Computed values

Compound & Symmetry & System & Method & Result \\
\hline
cubic ordered CdSe0.75S0.25 & #215 & - & hybrid DFT (HSE06) & calculated lowest direct bandgap 1.60 eV \\
tetragonal InBi & #123 & - & DFT (r2SCAN) & calculated density 9.01 g cm⁻³; E_hull (compound itself excluded from the hull) 181 meV/atom; cohesive energy of the solid 2.25 eV per atom; DOS(EF) 0.53 per eV per atom \\
monoclinic Pb2DyTaO6 & #14 & temperature: 300 & DFT (r2SCAN) & c-axis κ_lat at room temperature from first-principles Boltzmann transport (r²SCAN) 1.12 W/m·K \\
orthorhombic LiNdTe5Se & #59 & - & DFT (r2SCAN) & majority-minus-minority spin polarisation of the current 0.00 %; minimum plasma energy ħω_p over all directions 0.18 eV; maximum directional plasma frequency ωp,max 9.04 eV; ρλ 14.2 10⁻¹⁶ Ω m²; ρλ figure of merit along the optimum axis 9.3 10⁻¹⁶ Ω m²; vF (rms) 14.39 10⁵ m/s \\